MoNbHf4C4N2 [C2, #5] by AM05 (remark: doubtful: it includes the strain energy of another functional's geometry) -> E_mix (ref. Hf4NbMoN6 and Hf4NbMoC6, both Amm2) 0.841 meV per atom